Calculated properties

bare α-Al2O3 (0001) substrate, Al atom (in C2H5Al; bonded to C, and to 3 O of the surface) of reacted AlEt3 (split into C2H5Al (on O) and 2 × C2H5 (on Al)), areal coverage of 0.73 per square nanometer
functional: PBEsol ΔSCF on r²SCAN+rVV10 geometries
remark: its lab check passed, but had no case like this; its calibration, in a metal, may not carry over; other products may be lower
core-level Al 2p3/2 binding energy (from the vacuum level of the adsorbate-free surface, calibrated to one measured line): 78.60 eV